Calculated properties

DFT-r2SCAN gives a sheet of NbS₂ (niobium sulfide) (bilayer, parallel stacking, S above a hollow site) a D(E) averaged from about 0.2 eV below to about 0.2 eV above E_F of 0.843 states/eV per atom.